{"formula": "reaction Ti(CH3)2Cp2* → Ti(CH2)(CH3)Cp2* + H* on Al-terminated Al3Ti(110)", "xc": "optB88-vdW//rev-vdW-DF2", "remark": "this method puts whole depositions too far uphill", "reaction energy relative to isolated adsorbed species, without coadsorbate interactions [eV]": -0.18}
{"formula": "reaction Ir(acac)* → Ir* + acac* on Ir(211)", "case": "acac: acetylacetonate", "xc": "RPBE//rev-vdW-DF2", "remark": "this method puts whole depositions too far uphill", "reaction energy relative to isolated adsorbed species, without coadsorbate interactions [eV]": -0.21}
{"formula": "the reaction Mo(CH3NCH2)(N(CH3)2)3* → Mo(N(CH3)2)3* + CH3NCH2* on Mo(111)", "xc": "rev-vdW-DF2", "remark": "this method puts whole depositions too far uphill", "reaction energy relative to isolated adsorbed species, without coadsorbate interactions [eV]": -2.35}
{"formula": "amorphous Si3N4 with 4.3 NH2 and 4.3 NH per nm²", "case": "reaction [C2H3O2]* + MoF6 → F* + [C2H3O2]MoF5 at a full inhibitor layer of acetic acid (bound by AcOH + NH2* → C2H3O2* + NH3; 4.3 per nm²), 1.16 nm² cell", "xc": "optB88-vdW//r2SCAN+rVV10", "remark": "not checked against measurements; its edge-sharing tetrahedra may be unusually reactive; one patch of a glass that a learned potential made; the slab has a lower form", "ΔE, separated reactants → adsorbed products [eV]": -0.87, "reaction energy from the separated reactants to the separated products [eV]": -0.02}
{"formula": "bond-breaking step that turns adsorbed CH3CNCH2 into adsorbed CH2CNCH2 plus hydrogen adatom on Ni/Si-terminated NiSi(111)", "xc": "r2SCAN+rVV10//rev-vdW-DF2", "remark": "not checked against measurements; the surface itself rearranges", "reaction energy relative to isolated adsorbed species, without coadsorbate interactions [eV]": -0.33}
{"formula": "reaction ZrI4* + H* → ZrI3* + HI* on Si-terminated ZrSi2(021) (axes c < a < b)", "xc": "optB88-vdW//rev-vdW-DF2", "remark": "this method puts whole depositions too far uphill", "reaction energy relative to isolated adsorbed species, without coadsorbate interactions [eV]": 1.13}
{"formula": "clean GaAs (110)", "case": "reaction P (adatom) + As (top layer) → P (top layer) + As (adatom) (an adatom's exchange into the top layer), 1.35 nm² cell", "xc": "rev-vdW-DF2//r2SCAN+rVV10", "remark": "not checked against measurements", "E_rxn [eV]": -0.22}
{"formula": "the reaction Ru(C2H5)* → Ru* + C2H5* on Ru(10-11)", "xc": "optB88-vdW//rev-vdW-DF2", "remark": "this method puts whole depositions too far uphill", "reaction energy relative to isolated adsorbed species, without coadsorbate interactions [eV]": 0.16}
{"formula": "bond-breaking step that turns adsorbed COOH into adsorbed CO2 plus hydrogen adatom on Co/Si-terminated CoSi2(110)", "xc": "rev-vdW-DF2", "remark": "not checked against measurements", "reaction energy relative to isolated adsorbed species, without coadsorbate interactions [eV]": -0.08}
{"formula": "CH3C(CH)N* → CH3CN* + CH* on W(110)", "xc": "RPBE//rev-vdW-DF2", "remark": "not checked against measurements", "reaction energy relative to isolated adsorbed species, without coadsorbate interactions [eV]": -0.96}
{"formula": "the reaction SiBr2Cl2* → SiBr2Cl* + Cl* on Si-terminated C54-TiSi2(111)", "xc": "r2SCAN+rVV10//rev-vdW-DF2", "remark": "not checked against measurements", "reaction energy relative to isolated adsorbed species, without coadsorbate interactions [eV]": -0.71}
{"formula": "CHCCHCHC* → CHCCH* + CHC* on Cu(111)", "xc": "optB88-vdW//rev-vdW-DF2", "remark": "not checked against measurements", "reaction energy relative to isolated adsorbed species, without coadsorbate interactions [eV]": 1.08}
{"formula": "the reaction CH3CH(CH3)NCH(O)CHNCH(CH3)CH3* → iPr-dad* + O* on Ni(111)", "case": "iPr-dad: 1,4-diisopropyl-1,4-diazabutadiene", "xc": "r2SCAN+rVV10//rev-vdW-DF2", "remark": "not checked against measurements", "reaction energy relative to isolated adsorbed species, without coadsorbate interactions [eV]": -1.01}
{"formula": "reaction Al(hfac)(CH3)* → Al(CH3)* + hfac* on Al-terminated θ-CuAl2(001)", "case": "hfac: hexafluoroacetylacetonate", "xc": "rev-vdW-DF2", "remark": "this method puts whole depositions too far uphill; the surface itself rearranges", "reaction energy relative to isolated adsorbed species, without coadsorbate interactions [eV]": 0.45}
{"formula": "hydroxylated bixbyite Y2O3(111) with 3.1 bridging OH/nm²", "case": "reaction OH* + MeSO3H → O3SMe* + H2O (surface group's replacement), 1.94 nm² cell", "xc": "HSE06-D3(BJ)//r2SCAN+rVV10", "remark": "not checked against measurements", "overall reaction energy at the best site found, separated reactants to separated products [eV]": -2.16}
{"formula": "aminated monoclinic HfO2(001), with 3.8 bridging NH2 and 3.8 bridging OH per nm²", "case": "reaction N-H* + HfCl4 → N-HfCl3* + HCl (first ligand exchange), 1.06 nm² cell", "xc": "rev-vdW-DF2//r2SCAN+rVV10", "remark": "not checked against measurements; other bonds change too", "reaction energy from separated reactants to separated products [eV]": 0.04, "reaction energy from separated reactants to adsorbed products, before desorption [eV]": -0.22, "E_des (product) [eV]": 0.26}
{"formula": "Si44N62H26 model of a-SiN:H with 20% hydrogen content", "case": "reaction Si-N + H2 → Si-H + H-N of one molecule with one Si-N bond, at one 1.8 Å bond picked as typical, with the attacked Si bonded to 4 N, and the leaving N to 3 Si at angles of 113° and 140° to the bond", "xc": "r2SCAN on r2SCAN+rVV10 geometries", "remark": "the same calculation in r2SCAN+rVV10 missed its lab check on reaction energies; the glass is a bond-switching model", "reaction energy ΔE referenced to the isolated molecule and the bare glass, negative if favorable [eV]": 1.36}
{"formula": "CN* → C* + N* on Si/Ti-terminated Ti5Si3(0001)", "xc": "optB88-vdW//rev-vdW-DF2", "remark": "not checked against measurements; the program warned about an electronic state", "reaction energy relative to isolated adsorbed species, without coadsorbate interactions [eV]": -1.35}
{"formula": "MoOBr4* dissociation to MoOBr3* and Br* on the Mo/N termination of β-Mo2N(001)", "xc": "rev-vdW-DF2", "remark": "this method puts whole depositions too far uphill", "reaction energy relative to isolated adsorbed species, without coadsorbate interactions [eV]": -1.15}
{"formula": "elementary step CF3C(O)CO* + * → CC(CF3)O* + O* on Rh(211)", "xc": "RPBE//rev-vdW-DF2", "remark": "not checked against measurements", "reaction energy relative to isolated adsorbed species, without coadsorbate interactions [eV]": -0.39}
{"formula": "the reaction Sc(N(CH3)2)2* → Sc(N(CH3)2)* + N(CH3)2* on Al/Sc-terminated Al3Sc(111)", "xc": "RPBE//rev-vdW-DF2", "remark": "this method puts whole depositions too far uphill", "reaction energy relative to isolated adsorbed species, without coadsorbate interactions [eV]": 0.64}
{"formula": "bond-breaking step that turns adsorbed HfCl3 into adsorbed HfCl2 plus chlorine adatom on Hf/N-terminated HfN(100)", "xc": "RPBE//rev-vdW-DF2", "remark": "this method puts whole depositions too far uphill; the program warned about an electronic state", "reaction energy relative to isolated adsorbed species, without coadsorbate interactions [eV]": -0.29}
{"formula": "amorphous SiO2 with 4.1 OH per nm²", "case": "reaction [C2H3O2]* + WCl5 → Cl* + [C2H3O2]WCl4 at a full inhibitor layer of acetic acid (bound by AcOH + OH* → C2H3O2* + H2O; 3.4 per nm²), less one molecule per cell,, 1.45 nm² cell", "xc": "HSE06-D3(BJ)//r2SCAN+rVV10", "remark": "not checked against measurements; one patch of a glass that a learned potential made; the slab has a lower form", "ΔE, separated reactants → adsorbed products [eV]": -0.95, "reaction energy from the separated reactants to the separated products [eV]": -0.11}
{"formula": "reaction of adsorbed HCl with adsorbed O to give adsorbed OH and adsorbed Cl on the Si-terminated (111) surface of NiSi2", "xc": "optB88-vdW//rev-vdW-DF2", "remark": "not checked against measurements", "reaction energy relative to isolated adsorbed species, without coadsorbate interactions [eV]": -2.12}